Calculated properties

DFT (PBEsol) run on Li2HgSnTeSe3 (space group Cm) finished: hole mass (harmonic mean over directions) = 0.270 m_e
r2SCAN+D4 run on BeCd4Se3Te2 (space group #44) finished: hole mass (harmonic mean over directions) = 0.265 m_e
mTASK run on Na2AsH (space group #107) finished: hole mass (harmonic mean over directions) = 0.957 m_e
DFT (PBEsol) run on ordered Mg0.4Cd0.2Zn0.4S (space group #119) finished: hole mass (harmonic mean over directions) = 0.547 m_e, shear modulus (Hill average) = 22.87 GPa, Young's modulus (Hill average) = 61.51 GPa, elastic constant C11 = 104.7 GPa, elastic constant C12 = 34.85 GPa
DFT (PBEsol) run on NaTlAg2Te2 (space group #164) (remark: doubtful: the gap is so narrow that the bands may be inverted) finished: hole mass (harmonic mean over directions) = 0.673 m_e
HISS run on AgGaCl3Br (space group #1) (remark: doubtful) finished: hole mass (harmonic mean over directions) = 5.027 m_e
MS0 run on Sn2CN4 (space group #41) finished: hole mass (harmonic mean over directions) = 1.071 m_e
WC run on Ca4AsSe2Cl (space group #139) (remark: doubtful) finished: hole mass (harmonic mean over directions) = 0.566 m_e
DFT (r2SCAN) run on Cd2MnSe3 (space group P63mc) (remark: not the ground state) finished: hole mass (harmonic mean over directions) = 0.303 m_e, largest spin moment on one atom = 4.512 μB
hybrid DFT (HSE06) run on Gd3Rb2TlS6 (space group #12) finished: hole mass (harmonic mean over directions) = 1.334 m_e, shear modulus (Hill average) = 27.01 GPa, Young's modulus (Hill average) = 67.32 GPa, highest zone-centre vibration of the computed cell = 265.0 cm⁻¹, largest spin moment on one atom = 7.018 μB, energy of mixing from GdTlS2 and GdRbS2 in the R-3m structure = -2.363 meV/atom
DFT (PBEsol) run on Cs2AuI (space group #123) finished: hole mass (harmonic mean over directions) = 0.439 m_e, shear modulus (Hill average) = 8.24 GPa, Young's modulus (Hill average) = 20.50 GPa, elastic constant C11 = 24.43 GPa, elastic constant C12 = 7.93 GPa
DFT (PBEsol) run on K4CdAsP (space group R3m) finished: hole mass (harmonic mean over directions) = 2.003 m_e, shear modulus (Hill average) = 8.25 GPa, Young's modulus (Hill average) = 21.27 GPa, highest zone-centre vibration of the computed cell = 334.1 cm⁻¹, energy of mixing from K4CdAs2 and K4CdP2 in the R-3m structure = 0.942 meV/atom, Poisson's ratio (Hill average) = 0.289
DFT (PBEsol) run on ordered CsNa0.5Li0.5Te0.5Se0.5 (space group #24) finished: hole mass (harmonic mean over directions) = 0.891 m_e, shear modulus (Hill average) = 8.79 GPa, Young's modulus (Hill average) = 22.65 GPa, highest zone-centre vibration of the computed cell = 271.0 cm⁻¹, energy of mixing from Cs2NaLiTe2 and Cs2NaLiSe2 in the P-4m2 structure = 10.55 meV/atom, Poisson's ratio (Hill average) = 0.288
TM run on CsRb2I3 (space group #164) finished: hole mass (harmonic mean over directions) = 1.162 m_e
DFT (PBEsol) run on rock-salt strontium oxide (space group #225), at p = 8 GPa (remark: doubtful) finished: hole mass (harmonic mean over directions) = 0.778 m_e
DFT (LDA) run on ordered MgSn0.5Ge0.5N2 (space group #31) finished: hole mass (harmonic mean over directions) = 1.255 m_e
N12 run on Tl2H2TeSe (space group #2) finished: hole mass (harmonic mean over directions) = 2.194 m_e
MS0 run on SrH4O2BrCl (space group #8) (remark: doubtful) finished: hole mass (harmonic mean over directions) = 2.380 m_e
hybrid DFT (HSE06) run on Ba2CaSrNb2O9 (space group P-3m1) (remark: doubtful) finished: hole mass (harmonic mean over directions) = 1.819 m_e
rSCAN run on magnesium boron nitride (Mg3BN3) (space group #123) (remark: doubtful) finished: hole mass (harmonic mean over directions) = 0.819 m_e
EV93 run on MgAsPN4 (space group #9) (remark: doubtful) finished: hole mass (harmonic mean over directions) = 1.849 m_e
DFT (LDA) run on ordered Cs0.5Rb0.5K2TeH (space group #139) finished: hole mass (harmonic mean over directions) = 0.593 m_e, shear modulus (Hill average) = 12.66 GPa, Young's modulus (Hill average) = 31.14 GPa, highest zone-centre vibration of the computed cell = 934.9 cm⁻¹, Poisson's ratio (Hill average) = 0.229, longitudinal speed of sound in a polycrystal = 3.209 km/s
r2SCAN+D3(BJ) run on ordered SbScSe1.5S0.5Te (space group #8) finished: hole mass (harmonic mean over directions) = 0.477 m_e, highest zone-centre vibration of the computed cell = 282.4 cm⁻¹, energy of mixing from SbScSe2Te and SbScS2Te in the Cm structure = -11.31 meV/atom
DFT (LDA) run on Ga6AlN7 (space group #119) finished: hole mass (harmonic mean over directions) = 0.442 m_e
mBJ run on YGe2NbO8 (space group #119) finished: hole mass (harmonic mean over directions) = 3.443 m_e
DFT (LDA) run on Pb2Sn2ZnTe5 (space group P3m1) finished: hole mass (harmonic mean over directions) = 0.275 m_e
DFT (LDA) run on LiNbRhTl (space group F-43m) finished: hole mass (harmonic mean over directions) = 0.284 m_e
DFT (PBEsol) run on Mg3CdTeS3 (space group R3m) finished: hole mass (harmonic mean over directions) = 0.555 m_e, shear modulus (Hill average) = 15.86 GPa, Young's modulus (Hill average) = 43.15 GPa, highest zone-centre vibration of the computed cell = 319.4 cm⁻¹, energy of mixing from Mg3CdTe4 and Mg3CdS4 in the P-43m structure = 37.40 meV/atom, Poisson's ratio (Hill average) = 0.360
HISS+SOC run on AgHg2InSe4 (space group #8) finished: hole mass (harmonic mean over directions) = 0.180 m_e
DFT (LDA) run on Al3PAs2 (space group P63mc) finished: hole mass (harmonic mean over directions) = 0.310 m_e
DFT (LDA) run on GaAlS3 (space group #155) finished: hole mass (harmonic mean over directions) = 0.580 m_e
MS2 run on Pb2SnF8 (space group C2/m) finished: hole mass (harmonic mean over directions) = 1.823 m_e